Computed values

* the reaction Al(CH2CHCH2)Cl* → Al(CH2CHCH2)* + Cl* on Al-terminated NiAl(100): rev-vdW-DF2 (remark: this method missed its lab check) transition-state energy relative to the adsorbed reactant 0.27 eV
* hydroxylated m-HfO2(-111) with terminal and bridging OH coverages of 2.3 and 2.3 nm⁻², Co atom (in C5H5Co; bonded to 5 C, and to 2 O of the surface) of the adsorbed product of the step O-H* + CoCp2 → O-Co(C5H5)* + CpH, θ = 0.76 nm⁻²: r2SCAN+rVV10 (remark: the product may have lower forms) shortest Co–C bond length 2.03 Å, largest bond length d(Co–C) 2.11 Å, shortest adsorbate–surface Co–O distance 1.83 Å, maximum Co–O bond distance to the substrate 1.93 Å, vertical offset Δz from the highest non-H atom of the pre-adsorption surface 0.5 Å
* a (101) superlattice of rutile TiO2 and ZrO2, 1 and 3 cation planes in turn, stress-free, space group Pc, the ideal rutile cell's axes, single domain at 0 K and fixed strain: DFT (LDA) (remark: the same calculation in r2SCAN+rVV10 missed its lab check; the cell is polar, so this may be a frozen ferroelectric's response; undoped rutile TiO2 comes out much too soft) cross-plane relative permittivity εr between applied fields of ±1 MV/cm 41.3, induced polarization at 1 MV/cm perpendicular to the layers, stiffer sense 3.53 μC cm⁻², energy density stored by a 1 MV/cm field perpendicular to the layers, in the stiffer (less polarizable) sense 1.75 J/cm³, field-induced polarisation at E = 1 MV/cm out of plane, softer polarity 3.61 μC cm⁻², energy density stored at 1 MV/cm normal to the layers, in the softer sense 1.80 J/cm³
* the reaction N2H4* → 2 NH2* on Rh(211) precovered with 1.7 acac per nm², 1.78 nm² cell, acac: acetylacetonate: rev-vdW-DF2 (remark: not checked against measurements) ΔE_rxn (species adsorbed separately) -1.89 eV